Simulation summary

Formula  Space group  Case  Method  Remark  Shortest In-As distance (among the unstrained crystal's neighbours, at the highest stress) [Å]  Longest In-As distance (among the unstrained crystal's neighbours, at the highest stress) [Å]
InAs (indium(III) arsenide)  F-43m  [110] compression with full transverse and shear relaxation  r²SCAN  past the first instability in r2SCAN  2.6  2.62